{"compound": "Zr2Ti6Si7Ge", "space_group": "Cm", "system": "neutral vacancy on the Ti sublattice (V_Ti) (site 5 of 5), 32-atom cell", "method": "HSE06", "DOS near E_F (about ±0.4 eV) [states/eV per atom]": 0.345}
{"compound": "Mg6NiO8", "space_group": "Fm-3m", "system": "neutral vacancy on the O sublattice (V_O) (5-fold site), 60-atom cell", "method": "PBEsol", "calculated maximum gap around the Fermi energy [eV]": 0.740, "calculated energy separation between the highest filled and lowest empty states [eV]": 0.118}
{"compound": "CsIBr2", "space_group": "R-3m", "method": "r²SCAN+SOC", "remark": "doubtful: it includes the strain energy of another functional's geometry", "E_f [eV/atom]": -1.27}
{"compound": "IrCo7Ni2(110) slab", "space_group": "C2/m", "system": "9.8 Å film", "method": "HISS", "remark": "doubtful: it includes the strain energy of another functional's geometry", "surface formation energy [J/m2]": 2.00}